Calculated properties

1. monoclinic BaSe2 [C2/c], (010) face, 4.8 Å film: GGA-PBE theoretical smallest valence-to-conduction band gap at the same k-point 1.321 eV
2. Ge3N4, (0001)-oriented film, about 8 Å thick, with As for the outermost N: HSE06@PBE theoretical smallest valence-to-conduction band gap at the same k-point 2.048 eV